DFT results

compound, space group, functional, result
Sc2MnSi2, "P4/mbm, No. 127", r2SCAN meta-GGA, ω_p 2.63 eV; Fermi velocity v_F (rms) 3.24 ×10⁵ m/s; product of electrical resistivity ρ and carrier mean free path λ 24.5 ×10⁻¹⁶ Ω m²; minimum plasma frequency 2.62 eV; plasma frequency along the direction where it is highest 2.65 eV; ρ_0λ along the best axis 22.4 ×10⁻¹⁶ Ω m²
AgBi2PuO8, "C2/m, No. 12", r2SCAN meta-GGA, ω_p 0.60 eV; Fermi velocity v_F (rms) 1.79 ×10⁵ m/s; product of electrical resistivity ρ and carrier mean free path λ 260 ×10⁻¹⁶ Ω m²; minimum plasma frequency 0.40 eV; plasma frequency along the direction where it is highest 0.72 eV; ρ_0λ along the best axis 188 ×10⁻¹⁶ Ω m²
CaCrO3, "Pnma, No. 62", r2SCAN+U, 11 component of the elastic stiffness tensor in Voigt notation 305 GPa; 12 component of the elastic stiffness tensor in Voigt notation 115 GPa; 13 component of the elastic stiffness tensor in Voigt notation 139 GPa; 22 component of the elastic stiffness tensor in Voigt notation 358 GPa; 23 component of the elastic stiffness tensor in Voigt notation 132 GPa; 33 component of the elastic stiffness tensor in Voigt notation 317 GPa
MgPt6Al, "P4/mmm, No. 123", r2SCAN meta-GGA, DOS at the Fermi level (SOC included) 0.74 per eV per atom; cohesive energy including spin-orbit coupling 5.17 eV per atom
Ba2Au7Bi, "P-4m2, No. 115", r2SCAN meta-GGA, heat of formation -0.51 eV per atom
Y2Cr2O7, "I4_1/a, No. 88", r2SCAN+U, conduction-band effective mass parallel to the ab plane 3.0 mₑ; effective electron mass in the c direction 5.2 mₑ
Rh5Zn, Cmmm, r2SCAN meta-GGA, occupation n_4d per Rh atom 8.2; occupied Rh 4d band centre relative to E_F -2.83 eV; occupation n_3d per Zn atom 10; occupied Zn 3d band centre relative to E_F -7.05 eV
Mg2Ir5InB2, "P4/mbm, No. 127", r2SCAN meta-GGA, Re ε_r at 633 nm wavelength 4.4; imaginary part of the relative permittivity at 633 nm 16
AtCl3, "Cmc2_1, No. 36", HSE06 hybrid DFT, calculated band gap 2.32 eV
CaY2Cu3, "P4/mmm, No. 123", r2SCAN meta-GGA, average Bader volume per Ca atom 15.2 Å^3; average Bader volume per Y atom 16.6 Å^3; average Bader volume per Cu atom 26.4 Å^3
Ba2Cu3AmO6, P4/mmm, r2SCAN+U, absolute value of the spin moment μ_S at the Am site (SOC included) 5.19 Bohr magnetons
W4FeIr5, "P4/mmm, No. 123", r2SCAN meta-GGA, occupation n_5d per W atom 4.9; occupied W 5d band centre relative to E_F -3.34 eV; occupation n_3d per Fe atom 6.5; occupied Fe 3d band centre relative to E_F -3.84 eV; occupation n_5d per Ir atom 7.9; occupied Ir 5d band centre relative to E_F -3.71 eV